orthorhombic silicon carbide (Pbam), carriers: holes | full matrix elements in PBEsol, on HSE06's bands | mobility of holes computed using the full matrix elements 280 cm² V⁻¹ s⁻¹
orthorhombic yttrium oxycarbonate (100) surface (Cmcm) | r2SCAN | surface energy per unit area 0.77 J m-2
W2GeSi3 (P4mm) | r2SCAN | net magnetization 0.00 Bohr magnetons per atom
rhombohedral O$_6$ScY$_3$ (R$\bar{3}$) | r2SCAN | compression modulus 156 GPa
rhombohedral BaCeSb$_2$ (R$\bar{3}$m) | HSE06 | computed minimum direct energy gap 1.09 eV
monoclinic CsGeSe$_2$ (C2/m) | r²SCAN+rVV10 | shear elastic modulus 7 GPa | E 18 GPa
SrMgO2 (Pnma) | r2SCAN | mean atomic volume 13.8 Å3/atom
hexagonal strontium zinc oxysulfide (P6$_3$mc) | r2SCAN | mean atomic volume 19.2 Å3/atom